DFT results

[r2SCAN with semicore states] amorphous InGaZnO4 of low density (4.75 g/cm³), O atom (bonded to 2 In and 2 Zn at 1.90 to 2.25 Å), defect-free, quenched sample 8 (remark: such values missed their lab check; a learned potential made the glass): nuclear quadrupole coupling constant C_Q of ¹⁷O = -1.81 MHz